Calculations on the uptake of one H2O molecule by [NbO(C2H3O2)(OH)2(H2O)](aq) yielding [NbO(C2H3O2)(OH)3(H2O)]⁻(aq) plus H⁺(aq) (ligand, in any protonation state: acetate) with ωB97M-V/SMD//B3LYP-D4 with no outer waters and a literature proton hydration energy (remark: this method missed its lab check; the method's mean absolute error on like measurements is 4.1 log units) yield an acidity constant pK_a at 25 °C of 4.5 and a Δ_rG⦵(25 °C) of 25.7 kJ/mol. Calculations on the ionization equilibrium [WO2(C2H4NO2)(OH)2]⁻ ⇌ H⁺ + [WO3(C2H4NO2)(OH)]²⁻ in water (ligand, in any protonation state: glycinate) with DLPNO-CCSD(T)/CBS//B3LYP-D4 plus ωB97M-V/SMD solvation with no outer waters and a literature proton hydration energy (remark: the same calculation in ωB97M-V/SMD missed its lab check; the method's mean absolute error on like measurements is 4.4 log units) yield an acidity constant pK_a at 25 °C of 13.9. Calculations on the reaction [TiO(OH)3]⁻ + H2O ⇌ [TiO(OH)4]²⁻ + H⁺ in aqueous solution with ωB97M-V/SMD//B3LYP-D4 with 12 explicit outer waters (remark: this method missed its lab check; the method's mean absolute error on like measurements is 1.6 log units) yield an acidity constant pK_a at 25 °C of 9.1 and a Δ_rG⦵(25 °C) of 52.1 kJ/mol. Calculations on the acid dissociation [Ta(H3SiO4)(OH)4(H2O)] ⇌ [TaO(H3SiO4)(OH)3(H2O)]⁻ + H⁺ in water (ligand, in any protonation state: silicate) with PBE0-D3(BJ)/SMD//B3LYP-D4 with no outer waters and a literature proton hydration energy (remark: the same calculation in ωB97M-V/SMD missed its lab check; the method's mean absolute error on like measurements is 4.1 log units) yield an acidity constant pK_a at 25 °C of 7.1. Calculations on the uptake of one H2O molecule by [Sb(C3H2O4)(OH)(H2O)](aq) yielding [Sb(C3H2O4)(OH)2(H2O)]⁻(aq) plus H⁺(aq) (ligand, in any protonation state: malonate) with r2SCAN-D4/SMD//B3LYP-D4 with no outer waters and a literature proton hydration energy (remark: the same calculation in ωB97M-V/SMD missed its lab check; the method's mean absolute error on like measurements is 4.0 log units) yield an acidity constant pK_a at 25 °C of 5.6. Calculations on [Cd(C3H4N2)(H2O)5]2+ = [Cd(C3H4N2)(OH)(H2O)4]+ + H+ (aqueous) (ligand, in any protonation state: imidazole) with r2SCAN-D4/SMD//B3LYP-D4 with no outer waters and a literature proton hydration energy (remark: the same calculation in ωB97M-V/SMD missed its lab check; the method's mean absolute error on like measurements is 4.0 log units) yield an acidity constant pK_a at 25 °C of 10.8. Calculations on [Pd(C3H4N2)(H2O)3]2+ = [Pd(C3H4N2)(OH)(H2O)2]+ + H+ (aqueous) (ligand, in any protonation state: pyrazole) with r2SCAN-D4/SMD//B3LYP-D4 with 12 explicit outer waters (remark: the same calculation in ωB97M-V/SMD missed its lab check; the method's mean absolute error on like measurements is 2.6 log units) yield an acidity constant pK_a at 25 °C of 0.3. Calculations on H⁺ release from [Ba(NH3)(H2O)8]²⁺ yielding [Ba(NH3)(OH)(H2O)6]⁺ + H2O in water with r2SCAN-D4/SMD//B3LYP-D4 with no outer waters and a literature proton hydration energy (remark: the same calculation in ωB97M-V/SMD missed its lab check; the method's mean absolute error on like measurements is 4.0 log units) yield an acidity constant pK_a at 25 °C of 14.2. Calculations on the ionization equilibrium [SeO2(OH)]⁻ ⇌ H⁺ + [SeO3]²⁻ in water with ωB97M-V/SMD//B3LYP-D4 with 12 explicit outer waters plus a DLPNO-CCSD(T) correction found without them (remark: the same calculation in ωB97M-V/SMD missed its lab check; the method's mean absolute error on like measurements is 1.9 log units) yield an acidity constant pK_a at 25 °C of 9.2. Calculations on the aqueous equilibrium [Si(H3SiO4)(OH)3] ⇌ [Si(H2SiO4)(OH)3]⁻ + H⁺ (ligand, in any protonation state: silicate) with ωB97M-V/SMD//B3LYP-D4 with no outer waters and a literature proton hydration energy (remark: this method missed its lab check; the method's mean absolute error on like measurements is 4.1 log units) yield an acidity constant pK_a at 25 °C of 9.6 and a Δ_rG⦵(25 °C) of 54.7 kJ/mol. Calculations on the aqueous-phase deprotonation [Co(NH3)5(H2O)]³⁺ → [Co(NH3)5(OH)]²⁺ + H⁺ with ωB97M-V/SMD//B3LYP-D4 with no outer waters and a literature proton hydration energy (remark: this method missed its lab check; the method's mean absolute error on like measurements is 4.1 log units) yield an acidity constant pK_a at 25 °C of 1.4 and a Δ_rG⦵(25 °C) of 7.9 kJ/mol. Calculations on the solution-phase equilibrium [MnCl(H2O)5]⁺ ⇄ [MnCl(OH)(H2O)4] + H⁺ (solvent: water) with LC-ωPBE-D3(BJ)/SMD//B3LYP-D4 with no outer waters and a literature proton hydration energy (remark: the same calculation in ωB97M-V/SMD missed its lab check; the method's mean absolute error on like measurements is 4.1 log units; a structure keeps a stray imaginary mode) yield an acidity constant pK_a at 25 °C of 16.2. Calculations on the aqueous equilibrium [LaF5]²⁻ + H2O ⇌ [LaF5(OH)]³⁻ + H⁺ with r2SCAN-D4/SMD//B3LYP-D4 with no outer waters and a literature proton hydration energy (remark: the same calculation in ωB97M-V/SMD missed its lab check; the method's mean absolute error on like measurements is 4.0 log units) yield an acidity constant pK_a at 25 °C of 21.2. With PBE0-D3(BJ)/SMD//B3LYP-D4 with 12 explicit outer waters, we obtain for the aqueous-phase reaction WO2(OH)2(H2O)2 → WO3(OH)⁻ + 2 H2O + H⁺ (remark: the same calculation in ωB97M-V/SMD missed its lab check; the method's mean absolute error on like measurements is 2.2 log units) an acidity constant pK_a at 25 °C of 0.0. Calculations on the ionization equilibrium [Pd(OH)5(H2O)]⁻ ⇌ H⁺ + [Pd(OH)6]²⁻ in water with ωB97M-V/C-PCM//B3LYP-D4 with no outer waters and a literature proton hydration energy (remark: the same calculation in ωB97M-V/SMD missed its lab check) yield an acidity constant pK_a at 25 °C of 12.1. With ωB97M-V/C-PCM//B3LYP-D4 with no outer waters and a literature proton hydration energy, we obtain for the solution-phase equilibrium [Ca(HO2)(H2O)6]⁺ ⇄ [Ca(HO2)(OH)(H2O)5] + H⁺ (solvent: water) (ligand, in any protonation state: peroxide) (remark: the same calculation in ωB97M-V/SMD missed its lab check) an acidity constant pK_a at 25 °C of 16.7.